DFT results

Ti3Pt (Pm-3n), Fe substituting for Ti, 1 in 24 by PBEsol → electronic DOS in a window of about ±0.4 eV centered on the Fermi energy 1.110 states/eV per atom, spin polarisation near the Fermi level 0.15 %, net spin magnetic moment per cell 0.418 μB, largest on-site spin moment 0.958 μB